Calculations on rhombohedral barium titanate (at 7.5 GPa) with DFT (PBEsol) (remark: doubtful) yield a min. Ti–1NN distance of 1.918 Å.